Within HSE, the Au-F pair (Au_Si–F_i) in Si (charge -1, spin 1/2, about Cs symmetry, nucleus: Si with 3 Si at 2.32 to 2.36 Å and 1 Au at 2.43 Å, with the most spin) (remark: sensitive to the k-mesh; the isotropic part lacks core polarization) is found to have a principal ²⁹Si hyperfine value (smallest in size) of -167 MHz, a principal ²⁹Si hyperfine value (middle in size) of -169 MHz and a principal ²⁹Si hyperfine value (largest in size) of -267 MHz. Within HSE, the F-O pair (F_C–O_i) in 4H-SiC (4H polytype, charge 0, spin 1/2, on the quasi-cubic site of C, about Cs symmetry, nucleus: Si with 4 C at 1.89 to 1.91 Å, 3.15 Å from the atom with the most spin) (remark: probably depends on the cell's size; the isotropic part lacks core polarization) is found to have a principal ²⁹Si hyperfine value (smallest in size) of -105 MHz, a principal ²⁹Si hyperfine value (middle in size) of -105 MHz and a principal ²⁹Si hyperfine value (largest in size) of -107 MHz.